| Crystal | Theory | Remark | Result |
|---|---|---|---|
| tetragonal Ba4As2O(001) covered by bcc W(100) | r2SCAN+rVV10 | this method failed a lab check: work of separation | work of separation 1.74 J/m^2 |
| P42/mnm MgF2(110) on R-3 ZnPtF6(01-12) | r2SCAN+rVV10 | - | work of separation 0.300 J/m^2; smallest cross-interface atomic separation 2.06 angstrom; interface dipole -0.272 eV |
| Pm-3m TlBr(110) on Fm-3m CeO2(110), fit 2 | r2SCAN+rVV10 | - | work of separation 0.659 J/m^2; smallest cross-interface atomic separation 2.55 angstrom; interface dipole 1.36 eV |
| hexagonal Ti2AlC(0001) covered by orthorhombic ScSi(111) | r2SCAN+rVV10 | - | work of separation 3.46 J/m^2; smallest cross-interface atomic separation 2.56 angstrom; work function of ScSi minus that of Ti2AlC -0.703 eV |